1. a free-standing (111) film of 6 cation layers cut from polar orthorhombic (Pca21) HfO2, polar axis c, 1×2 cell, with 2 × (OH⁻ added on the positive face and H⁺ added on the negative face), doped with 2 Y for Hf and 1 O vacancy per 90 Å² cell, dopants in the outermost cation layer at the polarization's negative face: r²SCAN+rVV10 (remark: not checked against measurements) dissolution energy of bixbyite Y2O3 with displaced host cations forming monoclinic HfO2 -0.721 eV per Y